Computed values

With r2SCAN, we obtain for tetragonal (P42/nmc) Hf0.5Zr0.5O2 with Si on 6.25% of the cation sites (clamped to the polar phase's (111) plane at +2% biaxial strain, in its own lowest orientation, one quasi-random Hf15Zr15Si2O64 cell) (remark: the same calculation in r2SCAN+rVV10 missed its lab check; the tetragonal cell is distorted, and is tetragonal only on average) an E − E(monoclinic film) of -40.0 meV per formula unit.

With transition-state theory on rev-vdW-DF2//r2SCAN+rVV10 (no better than guessing on published processes), we obtain for the initial uptake of MoCl5 after the inhibitor aniline (100 Pa; a layer with a one-molecule gap in each cell wherever it stays) on bare Mo(110) versus bare amorphous Al2O3 (under 10 Pa of precursor) (remark: this method missed its lab check on sticking probabilities; first steps on ideal surfaces, not a film's selectivity; one patch of a glass that a learned potential made; this approach missed its lab check on selectivity; uptake on Mo(110) may be too high; uptake on bare Al2O3 may be too high) a log10 of the uptake rate on Mo(110) over that on bare Al2O3 (250 °C) of 0.0 and a log10 of the uptake rate on Mo(110) over that on bare Al2O3 (400 °C) of 0.0.

With RPBE on rescaled rev-vdW-DF2 geometries, we obtain for substitutional Ti at a lattice site 3.9 Å below the stepped Ru(10-15) surface (remark: the same calculation in rev-vdW-DF2 missed its lab check on pure metals) an E<sub>sub</sub> (Ti replacing Ru, solid Ti and Ru as references) of -1.17 eV.

With r2SCAN ΔSCF, we obtain for the complex formed by a missing Al atom and C substituting for N in wurtzite aluminum nitride (charge -2, atom: N with 3 Al at 1.80 to 1.82 Å, 2.1 Å from the defect) (remark: such values missed their lab check) a N 1s XPS chemical shift relative to the defect-free host of -2.59 eV, a N 1s BE shift due to initial-state effects, relative to the perfect lattice of -2.19 eV and a core-hole screening component of the nitrogen 1s XPS chemical shift vs. the defect-free crystal of -0.40 eV.

With r2SCAN+rVV10, we obtain for TaCl<sub>5</sub> adsorbed on hydroxylated hexagonal La<sub>2</sub>O<sub>3</sub>(0001) with 10.0 OH per nm² (associative (non-dissociative) adsorption at 0.83 nm⁻²) (remark: not checked against measurements; one of several forms of this termination; the surface is metastable, as it has a lower form; a bond of the surface opens) an E<sub>ad</sub> (negative values indicate attraction to the surface) of -4.16 eV.

With r2SCAN, we obtain for a C interstitial in vanadium (Im-3m) (C at its preferred site, with 6 V in its coordination shell) (remark: run without spin, though r2SCAN would give the crystal moments) a C vibrational energy ħω (lowest of three modes, frozen host lattice) of 72 meV, a second-lowest of the three local vibrational mode energies of C (host atoms fixed) of 72 meV and a highest C vibrational frequency ħω in the rigid-lattice approximation of 96 meV.

With ωB97M-V/C-PCM//B3LYP-D4, we obtain for the aqueous cleavage of the Si-Si bond of SiH(OSiH3)2-SiH3 (a cluster model of silicon's native oxide) by F⁻ (3 further explicit waters, etchant at 1 mol/L, associative path) (remark: this method missed its lab check; no saddle was found, so a constrained structure stands in for it) a ΔG<sub>TS2</sub> (Si-Si breaking, T = 25 °C, relative to the free reactants) of 44.5 kJ/mol.

With optB88-vdW//r2SCAN+rVV10, we obtain for the reaction AlEt3 → AlEt2* + Et* (AlEt3 = triethylaluminium) at a full inhibitor layer of (dimethylamino)trimethylsilane (bound by SiMe3(NMe2) → SiC5H14N* + ½ H2; 2.0 per nm²) on bare W(110) (1.48 nm² cell) (remark: not checked against measurements) a ΔE<sub>r</sub> for forming the adsorbed products from the non-interacting reactants of -1.07 eV.

With HSE06, we obtain for the complex formed by interstitial O and a H interstitial in IGZO (P2/m) (Ga and Zn ordered in rows, charge 0, spin 1/2, about C1 symmetry, nucleus: In with 6 O at 2.16 to 2.24 Å, 5.07 Å from the atom with the most spin) (remark: this charge is never the stable one) an indium-115 quadrupole coupling constant eQV_zz/h of 199 MHz, a quadrupole asymmetry parameter of 0.48 and an atomic spin population (Voronoi partitioning) of 0.000 electrons.

Calculations on the dissociation of adsorbed SiClOCH(CH<sub>3</sub>)<sub>2</sub> into adsorbed CH<sub>3</sub>CH(CH<sub>3</sub>)O and SiCl on the Si-terminated C54 TiSi<sub>2</sub>(111) surface with harmonic transition-state theory on optB88-vdW//rev-vdW-DF2 (remark: the same calculation in rev-vdW-DF2 missed its lab check on barriers) yield a lg(k<sub>fwd</sub>/s⁻¹) at 200 °C of 4.4, a lg(k<sub>fwd</sub>/s⁻¹) at 300 °C of 5.7, a lg(k<sub>fwd</sub>/s⁻¹) at 400 °C of 6.6 and a common logarithm of the rate constant of the back reaction in s⁻¹ per site, at 300 °C and unit coverages of 8.8.

Calculations on Nb2Te3 (C2/m) (r2SCAN structure, axes b < c < a) with HSE06 + Boltzmann transport with a constant mean free path (remark: the same calculation in r2SCAN missed its lab check; without dispersion, so weakly bound layers or chains may lie too far apart; the mean Hall coefficient's sign depends on the scattering that is assumed; so anisotropic that a polycrystal's value can lie far from the mean) yield an orientation-averaged normal Hall coefficient at 295 K (low field, negative for n-type conduction) of -6.02 ×10⁻¹⁰ m³/C.

Calculations on a shorted thin-film capacitor of wurtzite-structured Al<sub>0.67</sub>Sc<sub>0.33</sub>N(0001) with Ti-terminated TiN(111) as top and bottom electrodes (8 cation planes thick, ordered alloy with zigzag chains of the rarer cation, rock-salt TiN strained to fit the film, abrupt single-domain model, with 1/3 N removed for each outermost cation at its top interface, at the bottom electrode) with r2SCAN+rVV10 (remark: this method missed its lab check; the electrode is strained by up to 5.6%; includes any change in the interface's bonding) yield an n-type SBH difference between polarization states (away from minus toward the electrode) of -1.20 eV, a switching-induced shift of the electron injection barrier, extrapolated to a thick film (P away from minus toward the electrode) of -1.14 eV and an effective screening length of the electrodes of -0.047 Å.

With PBE0-D3(BJ) on r2SCAN+rVV10 geometries, we obtain for the reaction Si-CH3 + NH3 → Si-NH2 + CH4 of one molecule with one Si-CH3 bond in hydrogenated amorphous silicon carbide (SiC:H) with 42% H (modelled as Si40C44H60) (at one 1.85 Å bond picked for a low transition state, with the attacked Si bonded to 4 C, and the leaving C to 3 H and 1 Si at angles of 105°, 111° and 116° to the bond) (remark: not checked against measurements; the glass is a bond-switching model) an initial-state energy (molecule next to the bond) referenced to the free gas and the bare glass of -0.23 eV.

Calculations on an O atom (bonded to 4 Zn; 3.38 Å from the defect) at an O vacancy holding two H (charge +2; as one H on metal and a hydroxyl; the missing O was bonded to 2 In and 2 Zn; nearest metals Zn at 1.8 Å, In at 2.1 Å, In at 2.4 Å, Zn at 3.0 Å and Ga at 3.4 Å) in amorphous oxide with a metal composition of In:Ga:Zn = 1:1:2 with LAK on r2SCAN geometries (remark: such values missed their lab check; a learned potential made the glass) yield a C_Q(¹⁷O) of 1.91 MHz.

Calculations on the surface reaction CCCC_ads → CCC_ads + C<sub>ads</sub> over Mo(321) with RPBE//rev-vdW-DF2 (remark: the saddle has no imaginary mode on a rigid slab) yield a barrier height from the adsorbed reactant to the transition state of 1.05 eV.

Calculations on a Cl atom (bonded to Si, and to Rh of the surface) of intact adsorbed SiCl2 on clean Rh(111) surface (at a coverage of 1.01/nm²) with r2SCAN on r2SCAN+rVV10 geometries (remark: at best metastable, as a reacted form is lower) yield a Bader atomic charge q(Cl) in the electronic ground state of -0.65 e, a final-state partial charge on Cl from Bader analysis, including the charge of the core hole of -0.08 e and a number of electrons gained by the adsorbate on core-hole formation from Bader analysis, which overestimates the charge transfer of 0.73.

Calculations on the ionizing collision of an electron with a free TaCl<sub>4</sub>I molecule producing TaCl<sub>4</sub> + I⁺ + 2e with CCSD(T)//ωB97X-D3(BJ) (remark: not checked against measurements; includes a large, rough spin-orbit shift) yield a thermochemical threshold E<sub>th</sub>(0 K) of 12.36 eV.

With r2SCAN ΔSCF on r2SCAN+rVV10 geometries, we obtain for an O atom (bonded to C, and to Si of the surface) of intact adsorbed HCOOH on dehydrated amorphous SiO<sub>2</sub> with strained, exposed Si sites and 1.4 free OH/nm² (at a coverage of 0.69/nm²) (remark: not checked against measurements; one small patch, and a learned potential made the glass; the surface is metastable, as it has a lower form; at best metastable, as a reacted form is lower) an initial-state O 1s chemical shift referenced to C-bonded O in the free HCOOH molecule of 3.38 eV.

With rev-vdW-DF2//r2SCAN+rVV10, we obtain for a full inhibitor layer of butylphosphonic acid (bound by BuPO3H2 + H* → PC4H10O3* + H2) on Si(100)-(2×1), with one H on each dimer atom (1.18 nm² cell, 5.1 molecules per nm²) (remark: r2SCAN+rVV10 missed its lab check on layers' densities and losses; this layer may not form) a mean reaction energy per molecule of -1.42 eV and a reaction energy of putting back the most weakly held molecule of -0.93 eV.

With rev-vdW-DF2, we obtain for cod adsorbed on Cu(111) (cod: 1,5-cyclooctadiene) (remark: this method missed its lab check on binding energies) a harmonic Gibbs free energy of adsorption at 10 Pa and 200 °C of 0.51 eV, a harmonic Gibbs free energy of adsorption at 10 Pa and 300 °C of 0.76 eV and a harmonic Gibbs free energy of adsorption at 10 Pa and 400 °C of 1.00 eV.

With rev-vdW-DF2//r2SCAN+rVV10, we obtain for the reaction Al* + 3 F* + SiCl4(g) → Al vacancy + AlF2Cl(g) + SiFCl3(g) at a top Al atom (originally bonded to 5 F) on amorphous AlF<sub>3</sub> (surface area of 1.39 nm² per cell) (remark: r2SCAN+rVV10 missed its lab check on which materials etch; one site of one small amorphous model) an overall reaction energy per removed atom of 3.44 eV.

With LDA, we obtain for anatase-type TiO<sub>2</sub> containing 1 oxygen vacancy and 2 Ti-site In for every 16 formula units (lowest-energy configuration found, zero stress, space group Pm, axes of the ideal anatase cell with a ≤ b) (remark: the same calculation in PBEsol on the r2SCAN+rVV10 structure missed its lab check) an optical dielectric constant along the a axis of 6.42, an ε^∞_bb of 6.03 and a high-frequency dielectric constant along c of 5.85.

With ωB97M-V//ωB97X-D3(BJ), we obtain for the gas-phase dissociative electron attachment e⁻ + SH(OEt) → SH⁻ + OEt (remark: not checked against measurements; a structure keeps a stray imaginary mode) a thermochemical threshold E<sub>th</sub>(0 K) of 0.26 eV.

Calculations on the dissociative attachment process e + TiBr<sub>2</sub> → Br⁻ + TiBr in the gas phase with ωB97M-V//ωB97X-D3(BJ) (remark: not checked against measurements) yield a thermochemical threshold E<sub>th</sub>(0 K) of 1.06 eV.

Calculations on the reaction As-As + H2O → As-OH + H-As of one molecule with one As-As bond in a-As<sub>2</sub>Se<sub>3</sub> (at one 2.48 Å bond picked as typical, with the attacked As bonded to 2 Se and 1 As, and the leaving As to 2 Se and 1 As at angles of 87° and 88° to the bond) with r2SCAN+rVV10 (remark: a learned potential made the glass; other bonds change too) yield a zero-point energy (ZPE) contribution to the transition state energy, referenced to the isolated molecule and the empty glass of -0.05 eV.

Calculations on the reaction O-H* + SiMe(NMe2)3 → O-SiMe(NMe2)2* + HNMe2 (SiMe(NMe2)3 = tris(dimethylamino)(methyl)silane) on a-Al<sub>2</sub>O<sub>3</sub> with an OH site density of 7.2 sites/nm² (in-plane cell area 1.11 nm², pressure of the gas 10 Pa) with transition-state theory on rev-vdW-DF2//r2SCAN+rVV10 (remark: this method missed its lab check on sticking probabilities; a higher saddle may lie on the way; one patch of a glass that a learned potential made; the slab has a lower form) yield a log10 of the site-normalized net reaction rate in s⁻¹ at 150 °C, with competing channels neglected of -4.6, a log10 of the site-normalized net reaction rate in s⁻¹ at 250 °C, with competing channels neglected of -4.9, a log10 of the site-normalized net reaction rate in s⁻¹ at 350 °C, with competing channels neglected of -5.0 and a log10 of the site-normalized net reaction rate in s⁻¹ at 450 °C, with competing channels neglected of -5.0.

With PBE0-D3(BJ)//ωB97X-D3(BJ), we obtain for the gas-phase reaction MoF6 + Si(CH3)(OSiH3)3 → Mo(CH3)F5 + SiF(OSiH3)3 (second reactant: a molecular model of a methyl; surface modeled: a low-k organosilicate) (remark: not checked against measurements) an enthalpy of the singlet transition state relative to the separated reactants at 298 K of 195.9 kJ/mol.

With scalar-relativistic r2SCAN, we obtain for an isolated pair of neutral Fe and Ir atoms (lowest electronic state found) a highest occupied orbital eigenvalue ε<sub>H</sub> at 0.3 Å of -6.01 eV, a highest occupied orbital eigenvalue ε<sub>H</sub> at 0.35 Å of -6.20 eV, a highest occupied orbital eigenvalue ε<sub>H</sub> at 0.4 Å of -4.82 eV, a highest occupied orbital eigenvalue ε<sub>H</sub> at 0.45 Å of -4.69 eV, a highest occupied orbital eigenvalue ε<sub>H</sub> at 0.5 Å of -4.47 eV and a highest occupied orbital eigenvalue ε<sub>H</sub> at 0.6 Å of -4.47 eV.

With RPBE at r2SCAN's lattice, we obtain for N on O's site next to N on O's site in monoclinic ZrO2 (P21/c) (charge +3, at a 3-fold site of O, C1 symmetry, local vibrational mode: the only one, mainly a stretch of N-N) (remark: its lab check passed, but had no case like this) a vibrational frequency in the harmonic approximation of 1836 1/cm.

With PBEsol, we obtain for perovskite SrHfO<sub>3</sub> with 1 substitutional Sr_Hf and 1 V_O in 8 formula units (relaxed to zero stress, lowest-energy configuration sampled, SG P1) (remark: not checked against measurements) a computed electronic band gap of 2.55 eV.

Calculations on Cu<sub>4</sub>O<sub>3</sub> (Fddd) with optB88-vdW//rev-vdW-DF2 (remark: not checked against measurements; open d shells are described poorly without a U) yield a Gibbs free energy of formation at 200 °C from solid Cu and O<sub>2</sub> gas at 1 bar (harmonic approximation) of -0.467 eV atom⁻¹, a Gibbs free energy of formation at 300 °C from solid Cu and O<sub>2</sub> gas at 1 bar (harmonic approximation) of -0.430 eV atom⁻¹ and a Gibbs free energy of formation at 400 °C from solid Cu and O<sub>2</sub> gas at 1 bar (harmonic approximation) of -0.394 eV atom⁻¹.

Calculations on an O atom (neighbours Zn at 1.99 Å (which has 4 O), Zn at 2.01 Å (4 O), Zn at 2.02 Å (4 O), In at 2.05 Å (5 O); 2.55 Å from the defect) at an O vacancy (charge +1; the missing O was bonded to 2 In and 1 Zn; nearest metals Zn at 1.7 Å, In at 2.1 Å, In at 2.1 Å, Zn at 2.9 Å and Zn at 3.2 Å) in non-crystalline In-Zn oxide of metal composition In:Zn = 1:2 with LAK on r2SCAN geometries (remark: not checked against measurements; a learned potential made the glass; this form is never the stable one in HSE06) yield an isotropic component of the ¹⁷O hyperfine tensor of -26.8 MHz, a smallest-magnitude principal value of the ¹⁷O hyperfine tensor of -17.8 MHz, an intermediate-magnitude principal value of the ¹⁷O hyperfine tensor of -18.3 MHz and a largest-magnitude principal value of the ¹⁷O hyperfine tensor of -44.3 MHz.